[r2SCAN meta-GGA] Cu (Fm-3m), H-S pair (interstitial H and S on Cu's site), 108-site supercell, 3.19 Å apart, sharing 3 host neighbours, H beside 6 Cu: distance of the sulfur atom from its nominal lattice position = 0.15 Å
[r2SCAN meta-GGA] Al (aluminum) (No. 225), interstitial nitrogen paired with off-centre substitutional sulfur on the aluminum site, supercell of 108 sites, d(N–S) = 4.54 Å, no host neighbors in common, CN(N–Al) = 4, CN(S–Al) = 3: distance of the sulfur atom from its nominal lattice position = 0.66 Å